First-principles data

At the DFT (PBEsol) level, hexagonal intermetallic Sc3Rh2Ag3 in P-62m shows a bulk modulus of 111 GPa. According to MACE-MPA-0+D3(BJ) (machine-learned potential), LiSbS2 in Pnma has a bulk modulus of 38 GPa. At the DFT (r2SCAN) level, TiSb in P213 (on the lattice of ZrSb) shows a bulk modulus of 51 GPa. At the SevenNet-0 (machine-learned potential) level, rhombohedral intermetallic Zr3TaMo8 in R3m shows a bulk modulus of 199 GPa. According to PET-OMAD-S (machine-learned potential), rhombohedral GeBi2Se2Te2 in R-3m (remark: doubtful: it relaxed to a cell whose proportions differ from the given one's by over 8%) has a bulk modulus of 45 GPa. At the MACE-MPA-0 (machine-learned potential) level, PbSnS3 in P4/mbm shows a bulk modulus of 55 GPa. At the DFT (LDA) level, RbLiHgTe2 in I-4m2 (on the lattice of CsLiHgTe2) shows a bulk modulus of 19 GPa. At the PET-OMat-S (machine-learned potential) level, rhombohedral SnMgC2N4 in R-3m shows a bulk modulus of 70 GPa. At the PET-MAD-S 1.6 (machine-learned potential) level, orthorhombic gold silver antimonide Au4AgSb in Cmmm shows a bulk modulus of 99 GPa. At the SevenNet-0 (machine-learned potential) level, CoBiO in R-3m shows a bulk modulus of 32 GPa. At the SevenNet-l3i5 (machine-learned potential) level, Sc6SnGeSe4 in C2/m shows a bulk modulus of 78 GPa. At the MACE-MPA-0+D3(BJ) (machine-learned potential) level, trigonal InSiS3 in P-31m shows a bulk modulus of 33 GPa. At the MACE-MPA-0 (machine-learned potential) level, orthorhombic titanium vanadium carbide Ti3VC4 in Cmmm shows a bulk modulus of 294 GPa. At the PET-OMat-S (machine-learned potential) level, rhombohedral Zn2Mg2S3Te in R3m shows a bulk modulus of 52 GPa. At the EAM (force field) level, monoclinic intermetallic FePd2Co2Pt4 in Cm shows a bulk modulus of 253 GPa. According to DFT (PBEsol), hexagonal intermetallic LaAgPb in P63mc has a bulk modulus of 66 GPa. At the MACE-MPA-0 (machine-learned potential) level, Cu3SbTe4 in P-43m shows a bulk modulus of 45 GPa. At the DFT (PBEsol) level, CsNa2As in R-3m shows a bulk modulus of 13 GPa. According to DFT (r2SCAN), rocksalt SnS has a bulk modulus of 58 GPa. In experiments on SnS (alpha), the bulk modulus is 36.6 GPa. According to MACE-MPA-0 (machine-learned potential), orthorhombic yttrium cobalt germanide Y3Co3Ge in Cmcm has a bulk modulus of 87 GPa. According to SevenNet-l3i5 (machine-learned potential), hexagonal intermetallic V2PtPdGa2 in P-6m2 (remark: not the ground state) has a bulk modulus of 185 GPa. According to SevenNet-l3i5 (machine-learned potential), tetragonal ruthenium nickel tin silicide Ru2NiSnSi2 in P4/mmm (cell parameters taken from Ru2NiGeSi2) (remark: doubtful: a control may not isolate what it is meant to, or may not be quite as described) has a bulk modulus of 279 GPa. At the GFN1-xTB (tight binding) level, orthorhombic HfSi3C4 in Amm2 shows a bulk modulus of 167 GPa. According to DFT (PBEsol), modified-fluorite RuO2 has a bulk modulus of 314 GPa. Measurements on RuO2 (Pa-3) find a bulk modulus of 399 GPa (cubic Pa-3).